| Formula | Space group | Case | Method | Remark | Result |
|---|---|---|---|---|---|
| Hf1 O2 | Pca21, orthorhombic | vacancy on the Hf sublattice (V_Hf), M_tot = 0 μ_B at q = -2, M_tot = 1 μ_B at q = -3, metastable state at q = -3 | HSE06 hybrid DFT | a lower electronic state was found; one charge is never the lowest (negative U); from an extrapolated curve; such values missed their lab check | E(q = -3, Req of q = -2) − E(q = -3, Req of q = -3) 4.57 eV |
| β-Si3N4 | P63/m, hexagonal | B-H pair (B_Si–H_i), M_tot = 1 μ_B at q = -1, M_tot = 0 μ_B at q = -2, metastable state at q = -1 | HISS | it has rearranged away from the named sites; one charge is never the lowest (negative U); the pair isn't bound at some charges; such values missed their lab check | E(q = -1, Req of q = -2) − E(q = -1, Req of q = -1) 0.98 eV; Huang–Rhys factor on the q = -1 potential energy surface, starting from the q = -2 structure 11; ħΩ (charge -1, -1/-2 configuration coordinate) 78 meV; E(q = -2, Req of q = -1) − E(q = -2, Req of q = -2) 1.04 eV; Huang–Rhys factor on the q = -2 potential energy surface, starting from the q = -1 structure 11; ħΩ (charge -2, -1/-2 configuration coordinate) 87 meV |